Computed values

Formula	Space group	System	Functional	Remark	Result
CdZn2Se2Te	Cm, monoclinic	-	r2SCAN	-	lattice constant a 13.92 Å; lattice constant b 4.216 Å; lattice constant c 12.00 Å
B1 ScP	-	-	BEEF-vdW	-	density of states within about 0.4 eV of the Fermi level 0.125 states/eV per atom
NbPdSi	Pnma, orthorhombic	Pt_{Pd}, 1-in-8 replacement	vdW-DF2	doubtful: it includes the strain energy of another functional's geometry	substitution energy -0.37 eV
TaNb2W2Mo	Amm2, orthorhombic	V_{Mo}×, 24-atom host supercell	TM	-	density of states within about 0.4 eV of the Fermi level 0.835 states/eV per atom
Mn4Pt4Ni5	I4/m, tetragonal	-	PET-OMat-S (machine-learned potential)	not the ground state	formation energy -0.21 eV per atom
Pb3SnSe3Te	P4mm, tetragonal	(110) slab, 15.7-Å-thick slab	SOGGA	-	electron affinity 3.89 eV
M'-GdTaO4	-	C_{O} (3-fold site), 12.5% C doping	PBEsol	-	net spin moment of the cell 16 μB; largest spin moment on one atom 6.893 μB
BaPt2Cu2Au	Cccm, orthorhombic	-	LDA (VWN)	-	calculated band gap 0.00 eV
TaV2Ge6	C222	-	HSE06	-	calculated band gap 0.00 eV
triclinic BiNbO4	-	Ir_{Nb} (site 1 of 2), 1-in-4 replacement	LDA	doubtful: the moment doesn't fit the electron count, so bands are partly filled on this k-mesh	net spin moment of the cell 0.657 μB; largest spin moment on one atom 0.311 μB
MgTl2SiTe3Se	Cm, monoclinic	-	r2SCAN	-	bulk modulus 22 GPa
Al2NP	Cm	(010) surface, 8.7 Å film	r2SCAN	-	calculated smallest direct gap 1.684 eV
Ir2Co2NiAl5	-	(110) film, about 8 Å thick ({101} on the underlying tetragonal axes), with Ag for the outermost Al	PBEsol	-	work function 4.49 eV
Ba3Au2Zn2P4	P-3m1, trigonal	-	HSE12	-	density of states within about 0.4 eV of the Fermi level 0.078 states/eV per atom
ScBiS2	C2/c, monoclinic	-	PET-OMat-S (machine-learned potential)	-	bulk modulus 60 GPa
V3W3N4	P4mm	(110) surface, 4.1 Å film	PBEsol+DMFT	-	largest lasting moment of a d shell in the paramagnet 0.209 μB; largest instantaneous moment of a d shell 1.761 μB; mass enhancement of the quasiparticles 1.206